Zr adatom on freestanding 1H-MoS2 (monolayer) with a triple S-column vacancy around one ring was studied in r²SCAN+rVV10 (remark: this method missed its lab check), where its depth of the deepest binding site below the free-atom energy (positive if bound) equals 7.39 eV, its penetration transition-state energy vs. free atom equals -4.88 eV, its adsorption energy at the most stable site relative to bulk Zr, negative if more stable than the bulk equals -1.44 eV, its relative energy of the pass-through transition state (zero: Zr atom in its bulk) equals 1.07 eV, its energy at the most stable site relative to an adatom on the pristine sheet equals -4.43 eV and its energy at the through-sheet saddle point with respect to an adatom on the defect-free sheet equals -1.92 eV.

lone Mo adatom on a suspended 1H-MoS2 sheet, one layer thick, with a 21.8° tilt boundary of pentagons and heptagons with S-S bonds was studied in RPBE on r²SCAN+rVV10 geometries (remark: the same calculation in r2SCAN+rVV10 missed its lab check), where its depth of the deepest binding site below the free-atom energy (positive if bound) equals 6.39 eV and its energy at the most stable site relative to an adatom on the pristine sheet equals -5.57 eV.

Within RPBE on rescaled r²SCAN geometries, the Mg-B pair (Mg on Cu's site and interstitial B) in Cu (Fm-3m) (separated by 4.07 Å, 1 host atom adjacent to both, 6 Cu around B, 108-site supercell) (remark: not checked against measurements; the lone B has another site of nearly the same energy; may not be converged with the k-mesh) is found to have an E_bind (> 0 attractive, < 0 repulsive) of 0.009 eV.

Within HSE06+rVV10 on r²SCAN+rVV10 geometries, single Rh atom on suspended 1H-MoS2 monolayer with a nearest opposite-face pair of S vacancies at 6% biaxial tension (remark: the same calculation in r2SCAN+rVV10 missed its lab check) is found to have a depth of the deepest binding site below the free-atom energy (positive if bound) of 6.47 eV, a penetration transition-state energy vs. free atom of -6.10 eV, an energy at the most stable site relative to an adatom on the pristine sheet of -3.53 eV and an energy at the through-sheet saddle point with respect to an adatom on the defect-free sheet of -3.15 eV.

one Ca atom on free-standing pristine monolayer 1H-WS2 was studied in RPBE on r²SCAN+rVV10 geometries (remark: the same calculation in r2SCAN+rVV10 missed its lab check), where its depth of the deepest binding site below the free-atom energy (positive if bound) equals 0.25 eV and its penetration transition-state energy vs. free atom equals 7.42 eV.

Within RPBE on r²SCAN+rVV10 geometries, one Ir atom on free-standing graphene with a six-atom hole (one ring) (remark: the same calculation in r2SCAN+rVV10 missed its lab check) is found to have a depth of the deepest binding site below the free-atom energy (positive if bound) of 8.19 eV and an energy at the most stable site relative to an adatom on the pristine sheet of -7.54 eV.

single K atom on freestanding 1H-phase WS2 monolayer with two S vacancies on opposite faces at nearest sites was studied in rev-vdW-DF2 on r²SCAN+rVV10 geometries (remark: the same calculation in r2SCAN+rVV10 missed its lab check), where its depth of the deepest binding site below the free-atom energy (positive if bound) equals 2.32 eV, its penetration transition-state energy vs. free atom equals 6.75 eV, its energy at the most stable site relative to an adatom on the pristine sheet equals -1.14 eV and its energy at the through-sheet saddle point with respect to an adatom on the defect-free sheet equals 7.93 eV.

one K atom on free-standing monolayer 1H-WSe2 with a vacancy of one W and three of its Se neighbours (cut from the upper face) was studied in rev-vdW-DF2 on r²SCAN+rVV10 geometries (remark: the same calculation in r2SCAN+rVV10 missed its lab check), where its depth of the deepest binding site below the free-atom energy (positive if bound) equals 2.37 eV, its penetration transition-state energy vs. free atom equals 0.02 eV, its energy at the most stable site relative to an adatom on the pristine sheet equals -1.47 eV and its energy at the through-sheet saddle point with respect to an adatom on the defect-free sheet equals 0.92 eV.

single W atom on suspended 1H-MoS2 monolayer with a nearest opposite-face pair of S vacancies at 6% biaxial tension was studied in RPBE on r²SCAN+rVV10 geometries (remark: the same calculation in r2SCAN+rVV10 missed its lab check), where its depth of the deepest binding site below the free-atom energy (positive if bound) equals 6.09 eV, its penetration transition-state energy vs. free atom equals -4.76 eV, its energy at the most stable site relative to an adatom on the pristine sheet equals -1.24 eV and its energy at the through-sheet saddle point with respect to an adatom on the defect-free sheet equals 0.09 eV.

Mg adatom on a free-standing 1H-MoTe2 monolayer containing a single top-layer Te vacancy was studied in r²SCAN+rVV10 (remark: this method missed its lab check), where its depth of the deepest binding site below the free-atom energy (positive if bound) equals 2.35 eV, its penetration transition-state energy vs. free atom equals 0.75 eV, its adsorption energy at the most stable site relative to bulk Mg, negative if more stable than the bulk equals -0.54 eV, its relative energy of the pass-through transition state (zero: Mg atom in its bulk) equals 2.56 eV, its energy at the most stable site relative to an adatom on the pristine sheet equals -2.01 eV and its energy at the through-sheet saddle point with respect to an adatom on the defect-free sheet equals 1.10 eV.

Within RPBE on r²SCAN+rVV10 geometries, one Fe atom on free-standing monolayer 1H-WS2 with O in place of one S of the upper face (remark: the same calculation in r2SCAN+rVV10 missed its lab check) is found to have a depth of the deepest binding site below the free-atom energy (positive if bound) of 1.24 eV, a penetration transition-state energy vs. free atom of 2.41 eV, an energy at the most stable site relative to an adatom on the pristine sheet of -0.02 eV and an energy at the through-sheet saddle point with respect to an adatom on the defect-free sheet of 3.62 eV.

single Mo atom on suspended pristine graphene, 4% biaxial tension applied was studied in RPBE on r²SCAN+rVV10 geometries (remark: the same calculation in r2SCAN+rVV10 missed its lab check), where its depth of the deepest binding site below the free-atom energy (positive if bound) equals -0.02 eV and its penetration transition-state energy vs. free atom equals 4.95 eV.